First-principles data

crystal; symmetry; system; theory; isomer shift (IS) at the Ir site relative to Ir metal [mm/s]
Rh3IrPt4; I4/mmm; 193Ir Mössbauer spectrum; r²SCAN; -0.25